According to one-shot HSE06 on r²SCAN+rVV10 orbitals and geometries, an isolated slab with 6 metal-atom layers built from bulk P21/c ZrO2 in the (-111) orientation (bare, doped with 2 N for O and 1 O vacancy per 44 Å² cell, dopants in the second cation layer) (remark: not checked against measurements; the k-mesh can miss a band edge) has an ionisation potential of the dopant-side surface of 7.63 eV, an ionisation potential of the surface furthest from the dopants of 7.33 eV, an electron affinity (E_vac − EC), near-dopant face of 3.25 eV, an electron affinity Eea of the film face away from the dopants of 2.96 eV and a theoretical electronic band gap (counting any surface states) of 4.37 eV.